DFT results

Task: estimate the r2SCAN meta-GGA result for Ag2 S1 Se2 Sn1 (space group Cmc21).
Answer: bulk modulus 47 GPa

Task: estimate the r2SCAN meta-GGA result for Ga3 Ir1 Tm2 (space group Cm).
Answer: bulk modulus 104 GPa